Simulation summary

At the PBEsol level, wurtzite Ga0.75Sc0.25N with In on 4.17% of the cation sites (stress-free, one quasi-random Ga34Sc12In2N48 cell) (remark: not checked against measurements) shows a static permittivity perpendicular to c (at fixed strain) of 11.10 and a static permittivity along c (at fixed strain) of 13.31. At the rev-vdW-DF2 level, OCHNCHO(ads) → OCHNCO(ads) + H(ads) on the Cu(111) surface (remark: not checked against measurements) shows a reaction energy (each species adsorbed separately) of 0.93 eV.